First-principles data

formula	system	theory	remark	result
theta-Al2O3	hafnium at the aluminum position, 6-coordinate Al site, mean Al–O bond length 1.93 Å, spin-only moments 0 μB (charge +1) and 1 μB (charge 0)	HISS	such values missed their lab check	emission FWHM at 0 K for hole capture in charge state 0 0.71 eV
otherwise clean GaAs(110), strained by −3.0% in its plane	reaction CH3* + H* → CH4(g) (recombinative desorption) at two bonded surface atoms (Ga-CH3 and As-H), 1.27 nm² cell	r2SCAN+rVV10	this method missed its lab check on barriers; a higher saddle may lie on the way	activation barrier 1.49 eV; activation energy of the reverse reaction starting from the adsorbed products 1.89 eV